Simulation summary

- mcbirneyite (Cu₃V₂O₈), Sb replacing vanadium, sublattice concentration 1/4: DFT-r2SCAN (remark: doubtful) theoretical E_LUMO − E_HOMO 0.830 eV
- Y-Rh-Zn compound Y₆RhZn (space group C2/m), Al replacing Zn, sublattice concentration 1/4: DFT-HSE06 substitutional energy -0.08 eV
- MgLaZnIn (space group F-43m), (110) surface, 12.8 Å film: MACE-MPA-0 (machine-learned potential) γ_surf 0.66 J m⁻²
- scandium palladium phosphide (ScPdP) (space group P31m), Au replacing Pd, sublattice concentration 1/9: DFT-r2SCAN (remark: doubtful: the average over energy may be far from the value at the Fermi level itself, and can even change the other way) near-Fermi-level density of states (DOS, window half-width ≈ 0.4 eV) 0.194 states/eV per atom